Computed values

r2SCAN+rVV10 predicts that AgSn₂Bi [#123] has an Ag 4d electron count per atom (filled states) of 9.8, a centroid of the occupied Ag 4d PDOS (EF = 0) of -5.17 eV, a Sn 5s electron count per atom (filled states) of 1.7, a centroid of the occupied Sn 5s PDOS (EF = 0) of -6.69 eV, a Sn 5p electron count per atom (filled states) of 2.5 and a centroid of the occupied Sn 5p PDOS (EF = 0) of -3.30 eV.